Calculated properties

r2SCAN+rVV10 run on InP(110)-supported Sb_4 cluster (bare support), lowest flat-lying form finished: shortest Sb-Sb distance within the cluster = 2.90 Å, shortest distance to a surface P atom = 2.53 Å, net Bader charge on the cluster = 0.24 e, net Hirshfeld spin moment on the cluster = 0.0 μB, adhesion energy against the free cluster frozen in this shape (positive if bound) = 5.73 eV
r2SCAN+rVV10 run on TiC(100)-supported Sb_4 cluster (bare support), lowest flat-lying form finished: shortest Sb-Sb distance within the cluster = 2.91 Å, shortest distance to a surface C atom = 2.14 Å, net Bader charge on the cluster = 0.55 e, net Hirshfeld spin moment on the cluster = 0.0 μB, adhesion energy against the free cluster frozen in this shape (positive if bound) = 8.83 eV